Simulation summary

RhCu [P-6m2] by DFT (PBE) → net magnetization 0.27 μB per atom
VSSe, free-standing 2D crystal, on the lattice of MoSSe by DFT (PBE) → net magnetization 0.33 μB per atom
Na2VO3 [Cmc21] by DFT (PBE) → net magnetization 0.17 μB per atom
SrCaTiMnO₆ [Pmmm], +1.5% biaxial strain in the (001) plane by DFT (PBEsol) → net magnetization 0.30 μB per atom